Within WC, hcp Ru (P6$_3$/mmc) (at 4 gigapascals) is found to have a lowest optical phonon frequency at Γ (imaginary shown as negative) of 200.6 1/cm.
Within MACE-MPA-0 (machine-learned potential), rhombohedral C7 Hf2 Ta3 V2 (R3m) ((0001)-plane biaxial strain: +1.2%) is found to have a strain energy E$_s$ of 5.875 meV atom⁻¹ and an average in-plane stress (tensile positive) of 7.066 GPa.
monoclinic C2 Nb2 Sr1 (P2/m) ((010)-plane biaxial strain: -1%) was studied in DFT-PBEsol, where its average volume per atom equals 16.8 A^3/atom.
InAlN2 (C2/m) was studied in DFT-PBEsol, where its lowest optical phonon frequency at Γ (imaginary shown as negative) equals -143.3 1/cm, its direction-averaged optical dielectric constant equals 7.429 and its polarization-averaged long-wavelength refractive index equals 2.726.